N vacancy near the pseudomorphic Al₀.₅Ga₀.₅N/GaN(0001) interface, 6.1 Å into the Al₀.₅Ga₀.₅N from interface 1, the Ga-face (0001) of GaN against Al₀.₅Ga₀.₅N, site bonded to 2 Al + 2 Ga | HSE06 (remark: one site in one model; one charge is only metastable; this method missed its lab check) | vertical charge transition level above the GaN VBM (charge +1 → 0) 3.91 eV | reorganisation energy released in charge state 0 after vertical charge transition from +1 0.62 eV | vertical charge transition level above the GaN VBM (charge 0 → +1) 2.51 eV | reorganisation energy released in charge state +1 after vertical charge transition from 0 0.78 eV | offset ΔQ of the potential energy minima in the configuration coordinate diagram, +1/0 2.6 amu^½ Å
a Ga vacancy near the interface of pseudomorphic Al0.25Ga0.75N on GaN(0001), 4.2 Å into the Al0.25Ga0.75N from interface 1, the Ga face, (0001), of GaN against Al0.25Ga0.75N, at a site bonded to 4 N | HSE06 (remark: one site in one model; this method missed its lab check) | vertical charge transition level above the GaN VBM (charge -2 → -3) 2.90 eV | reorganisation energy released in charge state -3 after vertical charge transition from -2 0.72 eV | vertical charge transition level above the GaN VBM (charge -3 → -2) 1.61 eV | reorganisation energy released in charge state -2 after vertical charge transition from -3 0.57 eV | offset ΔQ of the potential energy minima in the configuration coordinate diagram, -2/-3 1.6 amu^½ Å